Calculated properties

formula; space group; system; theory; DOS near E_F (about ±0.4 eV) [states/eV per atom]
TaMo3S7Se; P3m1, No. 156; As_S (site 3 of 7), 1/28 substitution; r2SCAN+D3(BJ); 0.183